We ran G0W0@PBEsol on r2SCAN+rVV10 geometries on TiO2 (rutile) (biaxially strained (101) film, ε = -3%, space group P21/c) (remark: not checked against measurements) and found that its calculated Eg is 3.52 eV.